Computed values

Within PBEsol, tetragonal Ga1 La2 O6 Ti1 (P4/mmm, #123) (at 20 GPa) is found to have a unit cell dimension a of 3.780 Å, a lattice constant c of 7.568 Å, a mass per unit volume of 7.545 g cm⁻³, an avg. NN distance rNN of 2.038 Å, a smallest first-neighbour distance of titanium of 1.890 Å and a longest Ti bond length in the first coordination shell of 1.911 Å.

orthorhombic Mo1 S4 Sn1 (Imma, #74) was studied in PBE, where its unit cell dimension a equals 6.706 Å, its b lattice parameter equals 7.732 Å, its lattice constant c equals 10.78 Å, its mass per unit volume equals 4.073 g cm⁻³ and its avg. NN distance rNN equals 2.449 Å.

Within PBE+U, Co3AsO4F3 (R3) is found to have a unit cell dimension a of 13.12 Å and a lattice constant c of 3.650 Å.

monoclinic ordered Sn0.25Si0.25Ge0.5 (P2, #3) was studied in LDA, where its unit cell dimension a equals 2.896 Å, its b lattice parameter equals 7.345 Å, its lattice constant c equals 3.904 Å, its mass per unit volume equals 6.281 g cm⁻³, its avg. NN distance rNN equals 2.609 Å and its cell angle beta (conventional cell) equals 111.6 degrees.

monoclinic Fe2 Li5 O12 V5 (C2, #5) was studied in PBE+U, where its unit cell dimension a equals 5.240 Å, its b lattice parameter equals 8.898 Å, its lattice constant c equals 9.946 Å and its cell angle beta (conventional cell) equals 99.40 degrees.

cubic Ga1 Sn3 (Fm-3m, #225) (at 6 GPa) was studied in PBE, where its unit cell dimension a equals 7.226 Å, its mass per unit volume equals 7.498 g cm⁻³, its avg. NN distance rNN equals 3.129 Å, its smallest first-neighbour distance of tin equals 3.129 Å, its longest Sn bond length in the first coordination shell equals 3.129 Å and its relative volume variation equals -10.01 %.

Within PBEsol, rhombohedral Cr1 N2 Ti1 (R-3m, #166) is found to have a unit cell dimension a of 2.979 Å, a lattice constant c of 13.82 Å, a mass per unit volume of 5.995 g cm⁻³, an avg. NN distance rNN of 2.060 Å, a smallest first-neighbour distance of nitrogen of 2.050 Å and a longest N bond length in the first coordination shell of 2.091 Å.

triclinic Ge1 In1 O7 Sc1 Si1 (P1, #1) was studied in PBEsol, where its unit cell dimension a equals 4.829 Å, its b lattice parameter equals 5.437 Å, its lattice constant c equals 5.442 Å, its mass per unit volume equals 4.607 g cm⁻³, its avg. NN distance rNN equals 1.757 Å and its smallest first-neighbour distance of indium equals 2.081 Å.

Within PBE, tetragonal Ba2 O6 Pb1 Ti1 (P4/mmm, #123) (at 8 GPa) is found to have a unit cell dimension a of 5.789 Å, a lattice constant c of 4.129 Å, a mass per unit volume of 7.508 g cm⁻³, an avg. NN distance rNN of 2.171 Å and a mean distance between the lead site and the 6 closest atoms of 2.120 Å.

Within rev-vdW-DF2, tetragonal Co1 Ir1 O6 Sb2 (P4mm, #99) is found to have a unit cell dimension a of 3.877 Å, a lattice constant c of 8.003 Å, a mass per unit volume of 8.153 g cm⁻³ and an avg. NN distance rNN of 2.031 Å.

Within PBEsol, monoclinic Cu7 In1 O4 (C2/m, #12) (-2% biaxial strain in the (100) plane) is found to have a unit cell dimension a of 6.539 Å, a b lattice parameter of 5.801 Å, a lattice constant c of 8.939 Å, a mass per unit volume of 6.227 g cm⁻³, an avg. NN distance rNN of 1.879 Å and a smallest first-neighbour distance of oxygen of 1.820 Å.

rhombohedral ordered Sn0.5Ge0.5Sb2Te4 (R-3m, #166) (at 1.5 GPa) was studied in rev-vdW-DF2, where its unit cell dimension a equals 4.285 Å, its lattice constant c equals 81.19 Å, its mass per unit volume equals 6.558 g cm⁻³, its avg. NN distance rNN equals 3.025 Å, its smallest first-neighbour distance of germanium equals 2.979 Å and its longest Ge bond length in the first coordination shell equals 2.979 Å.